Simulation summary

r2SCAN+rVV10 predicts that the (20-21) surface plane of Sc2MnCo3 (P6_3/mmc, No. 194) has a specific surface energy of 2.28 J/m2.